First-principles data

Calculations on Sc5InN6 (100) (space group C2/m, monoclinic) (9.5 Å thick) with PBE yield a calculated smallest direct gap of 0.895 eV.